Calculated properties

Calculations on YLu3Sb2S2 in Cm with HSE yield a mean density of states in a window of roughly ±0.2 eV centred on EF of 0.327 states/eV per atom.